compound & space group & method & largest on-site spin moment (sphere-integrated) [μ_B] \\
\hline
CaRhIrO6 & P-31c & r2SCAN meta-GGA & 0.86 \\